Calculated properties

Within optB88-vdW//rev-vdW-DF2, the elementary step CH₃N(CH₃)CH₂CHN(CH₂)CH₃* → CH₃N(CH₃)CH₂CHN(CH)CH₃* + H* at the Al/Co-terminated (110) surface of CoAl (remark: the same calculation in rev-vdW-DF2 missed its lab check) is found to have a reaction barrier measured from the adsorbed reactant of 0.61 eV.
polar orthorhombic (Pca21) ZrO2 with In on 3.12% of the cation sites and Ta on 3.12% of the cation sites (stress-free, one quasi-random Zr30InTaO64 cell, uniform polarization reversal with oxygen crossing the cation planes, through Pbcm) was studied in HSE06 on r2SCAN+rVV10 geometries, where its calculated band gap Eg (at the transition state) equals 5.30 eV.
the N–Br pair (neutral atoms, isolated) (lowest-lying electronic state obtained) was studied in scalar-relativistic r2SCAN, where its energy spacing of the two most stable electronic configurations identified at an interatomic distance of 0.4 Å equals 0.05 eV, its energy spacing of the two most stable electronic configurations identified at an interatomic distance of 0.45 Å equals 0.09 eV, its energy spacing of the two most stable electronic configurations identified at an interatomic distance of 0.5 Å equals 0.45 eV, its energy spacing of the two most stable electronic configurations identified at an interatomic distance of 0.6 Å equals 0.14 eV and its energy spacing of the two most stable electronic configurations identified at an interatomic distance of 0.7 Å equals 0.85 eV.
polar orthorhombic (Pca21) ZrO2 ((111) film at +1% biaxial strain, uniform polarization reversal through the tetragonal structure) was studied in r2SCAN meta-GGA (remark: the same calculation in r2SCAN+rVV10 missed its lab check; real films switch at far lower fields), where its intrinsic switching field from the maximum slope of the energy path, forward equals 10.0 MV/cm and its intrinsic coercive field from max. dE/dP along the path, backward switching equals 10.2 MV/cm.
Within DD-PBE0 on HSE06 geometries, N replacing O (N_O) in wurtzite zinc oxide (charge +2, spin 1/2, about Cs symmetry, nucleus: O with 1 N at 1.36 Å and 1 Zn at 2.00 Å, 1.36 Å from the atom with the most spin) (remark: this charge is never the stable one) is found to have an a_iso(¹⁷O) of -33.8 MHz, an anisotropic ¹⁷O hyperfine coupling constant b (A∥ = a + 2b) of -60.9 MHz, an e²qQ/h for ¹⁷O of -10.9 MHz and a net unpaired spin inside the atomic Voronoi polyhedron of 0.351 electrons.
Within RPBE//rev-vdW-DF2, the surface reaction CH₃CH₂CH₃* → CH₃CH₂CH₂* + H* on the Si-terminated MnP-type RhSi(011) surface (axes b < a < c) is found to have an energy of the activated complex relative to the reactant in the gas phase of 1.55 eV.
Within scalar-relativistic ωB97M-V, the Nb–Sn pair (neutral atoms, isolated) (for the lowest-energy unrestricted determinant found) (remark: unlike r2SCAN's) is found to have an excess of α over β electrons at an interatomic distance of 0.5 Å of 5, an excess of α over β electrons at an interatomic distance of 1.3 Å of 1 and an excess of α over β electrons at an interatomic distance of 2.4 Å of 5.
Within LAK on r2SCAN geometries, an In atom (neighbours O at 2.02, 2.15, 2.18, 2.18, 2.24 and 2.25 Å; nearest metal In at 3.13 Å; 5.2 Å from the defect) at an O vacancy holding one H (charge 0; as H on metal; the missing O was bonded to 3 Ga; nearest metals Ga at 1.8 Å, In at 2.0 Å, Ga at 2.7 Å, Ga at 3.3 Å and Ga at 3.4 Å) in amorphous InGaO_x (In/Ga = 1/1) (remark: not checked against measurements; a learned potential made the glass; the isotropic part lacks core polarization; this form is never the stable one in HSE06) is found to have an isotropic hyperfine interaction with the indium-115 nucleus of 48.7 MHz, a weakest principal hyperfine coupling to the indium-115 nucleus of 46.3 MHz, a principal value of A(¹¹⁵In) with the second-largest magnitude of 46.4 MHz and a strongest principal hyperfine coupling to the indium-115 nucleus of 53.5 MHz.
Within harmonic transition-state theory on rev-vdW-DF2, the reaction CNH* → NH* + C* on Si-terminated ZrSi2(021) (axes c < a < b) (remark: this method missed its lab check on barriers) is found to have a decadic logarithm of the forward rate coefficient in s⁻¹ at 200 °C of 4.5, a decadic logarithm of the forward rate coefficient in s⁻¹ at 300 °C of 6.1, a decadic logarithm of the forward rate coefficient in s⁻¹ at 400 °C of 7.1 and a log10 of the reverse rate constant in s⁻¹ at 300 °C, per site at unit coverages of -7.0.
Within r2SCAN meta-GGA, P_Ti substitutional defect in amorphous Ti₄₂C₁₇N₄₁ (averaged over sites) (remark: a learned potential made the glass) is found to have a QB(P) of 2.49 e, an atomic volume of P from Bader analysis of 7.5 Å³, a local magnetic moment of P of 0.0 Bohr magnetons and a dNN of P of 1.64 Å.
Within scalar-relativistic Hartree-Fock, the Hf–Pt pair (neutral atoms, isolated) (energies in the center-of-mass system, classical scattering by the repulsive branch of the lowest state identified) (remark: not checked against measurements) is found to have a MTCS at 100 eV of 5.22 Å², a MTCS at 300 eV of 3.54 Å², a MTCS at 1000 eV of 2.15 Å² and a MTCS at 3000 eV of 1.28 Å².
Within optB88-vdW//rev-vdW-DF2, F-precovered Ir(111) (7.8 × 10¹⁴ F cm⁻²): H₂* → 2 H* (cell cross-section 1.03 nm^2) (remark: the same calculation in rev-vdW-DF2 missed its lab check on clean surfaces' barriers; it binds differently on the clean surface; the clean surface's value is doubtful) is found to have a change in apparent activation energy relative to the clean surface, both measured from the gas phase of -0.58 eV.